crystal, space group, functional, volume [Å³ per atom]
V₂Li₄O₅, #12, DFT (r2SCAN), 8.5